DFT results

Crystal	Space group	System	Theory	Remark	Result
one NH3 molecule on free-standing monolayer h-BN with a 13-atom hole (the three rings about one B) whose 9 rim atoms each carry one H	-	at the transition state for passing through	r2SCAN+rVV10	-	harmonic wavenumber of the guest with the sheet held still (7th highest mode) 247 cm-1; harmonic wavenumber of the guest with the sheet held still (8th highest mode) 135 cm-1; harmonic wavenumber of the guest with the sheet held still (9th highest mode) 101 cm-1
gas-phase oxidative addition Ru(cod)(CO)2 + CH3CH2I → Ru(C2H5)(cod)I(CO)2	-	cod: 1,5-cyclooctadiene	ωB97M-V//ωB97X-D3(BJ)	this method missed its lab check on activation energies; backside and radical paths weren't searched	activation enthalpy at 298 K (from separated reactants, singlet path) 60.9 kJ/mol
sapphire (Al2O3)	-	interstitial Ag atom, charge +2, spin 1/2, about Ci symmetry, nucleus: O with 4 Al at 1.92 to 2.10 Å and 1 Ag at 2.07 Å, 2.07 Å from the atom with the most spin, mean of 4 alike	DFT-HSE06	the sign means little, as η is near 1	quadrupole coupling eQVzz/h of ¹⁷O 2.78 MHz; field-gradient asymmetry η 0.94
MoSi2	I4/mmm	cleavage through a sheet of As on Si sites in the (001) plane, C11b structure, 2.44 As per nm² or 1 per 4 primitive cells of the plane, neutral cell, cut between atomic planes 1.33 Å apart, with Si outermost on both sides	DFT-r2SCAN	-	traction (at a rigid opening of 0.25 Å) 25.5 GPa; traction (at a rigid opening of 0.45 Å) 32.0 GPa; traction (at a rigid opening of 0.56 Å) 32.8 GPa; traction (at a rigid opening of 0.65 Å) 32.4 GPa; traction (at a rigid opening of 0.9 Å) 28.1 GPa; traction (at a rigid opening of 1.4 Å) 14.9 GPa
amorphous In-Ga mixed oxide with a molar In-to-Ga ratio of 1:1	-	Ga atom (bonded to 5 O; 2.47 Å from the defect) at interstitial H (charge +1; as a hydroxyl; nearest metals Ga at 2.4 Å, Ga at 2.5 Å, In at 2.6 Å, In at 2.6 Å and In at 2.7 Å)	DFT-r2SCAN	not checked against measurements; a learned potential made the glass; without the cell's charged background, about 0.2 eV higher per unit of positive charge; with the core hole its sign may differ	initial-state Ga 1s binding-energy shift (relative to its element's mean in the defect-free film) -0.28 eV; initial-state Ga 1s binding-energy shift (relative to the same atom without the defect) 0.13 eV
Al3Ni2	P-3m1, no. 164	N_{i} migration	r2SCAN+rVV10 on rescaled r2SCAN geometries	not checked against measurements; the lowest interstitial has a host atom off its site, which may take a high barrier to reach; in the undisturbed crystal it would dissolve less, bind to vacancies more strongly and perhaps move faster; one hop wasn't confirmed by a DFT saddle, so a barrier may be higher; reaching this path from the most stable site may cost more	migration barrier for diffusion in three dimensions (without zero-point energy) 2.09 eV; migration barrier for diffusion in three dimensions (with zero-point energy from r2SCAN) 2.08 eV
amorphous Al2O3 film on amorphous In3GaZn2O8	-	O atom (bonded to 3 Al at 1.77 to 1.94 Å; 2.4 Å from the defect's centre; 4.5 Å into the amorphous Al2O3 from the interface) at an O vacancy (charge +2; 3.3 Å into the amorphous Al2O3 from the interface) in a stack	HSE06 ΔSCF	atoms' shifts narrowly missed their lab check; one small model of the interface; includes a wider rearrangement of the stack	core-level O 1s binding-energy shift (relative to the mean line inside the amorphous Al2O3 without the defect) 0.98 eV
bare (111)-oriented silver surface	-	ordered monolayer of the carboxylic acid C7H5F9O2 (R-COOH → RCOO* + ½ H2, R = 1H,1H,2H,2H-perfluorohexyl), molecular coverage 3.47 nm⁻², 1 per periodic cell	rev-vdW-DF2	not checked against measurements	reaction energy per molecule (from the uncoated surface and the gas, negative if favourable) -0.65 eV; reaction energy per area (from the uncoated surface and the gas, negative if favourable) -2.3 eV/nm²; work function of the uncoated surface 4.76 eV